Calculated properties

NiBe2Si in I4/mmm by r2SCAN → energy of formation -0.06 eV per atom